## Sc6Se5S (C2/m)
r2SCAN results
ΔHf: -1.90 eV per atom

## IrPd3Ge2Si2 (Pm)
r2SCAN results
ΔHf: -0.50 eV per atom

## Hg2SiS4 (I-42m)
rMS-RPBEl results
remark: doubtful: it includes the strain energy of another functional's geometry
ΔHf: -0.30 eV per atom

## InSnSe3 (indium tin selenide) (P-1)
HSE06 results
remark: doubtful: it includes the strain energy of another functional's geometry
ΔHf: -0.44 eV per atom

## Ti4Pd4Zn intermetallic (I4/mmm)
HSE06 results
remark: doubtful: it includes the strain energy of another functional's geometry
ΔHf: -0.54 eV per atom

## CrAlSe3 (chromium aluminum selenide) (P2_1/m)
LDA results
remark: doubtful: it includes the strain energy of another functional's geometry
ΔHf: -0.56 eV per atom

## Ca3PdIn3Ge2 (calcium palladium indium germanide) (P-62m)
HSE06 results
remark: doubtful: it includes the strain energy of another functional's geometry
ΔHf: -0.68 eV per atom

## Ru5Ni intermetallic (R32)
PET-OMat-S (machine-learned potential) results
ΔHf: 0.06 eV per atom